Compound; Case; Functional; Remark; Harmonic frequency [1/cm]
(2×1) reconstruction of clean Si(001); "band of the skeletal bend at C bonded to four Si (mixed with the C-Si stretch of SiH3 bonded to C; one mode per cell) at the reacting site after the step SiH4(g) → SiH3* + H* (at the two atoms of one dimer (bare Si and bare C)), simulation cell of 2.4 nm²"; rev-vdW-DF2; the product may have lower forms; 723